DFT results

La2Mg4RuPt (Amm2) / r²SCAN / imaginary part of the dielectric constant due to interband transitions at 0.5 eV: 74 / imaginary part of the dielectric constant due to interband transitions at 0.75 eV: 41 / imaginary part of the dielectric constant due to interband transitions at 1 eV: 32 / imaginary part of the dielectric constant due to interband transitions at 1.25 eV: 22 / imaginary part of the dielectric constant due to interband transitions at 1.5 eV: 19 / imaginary part of the dielectric constant due to interband transitions at 2 eV: 16